DFT results

[PBEsol + Landauer transport] (30-34)[1-210] symmetric tilt grain boundary of hcp Hf (remark: the same calculation in r2SCAN missed its lab check): specific resistance = 2.84 fΩ m², mean electron reflection probability = 60.8 %, Landauer conductance per area = 0.2142 ×10¹⁵ S/m²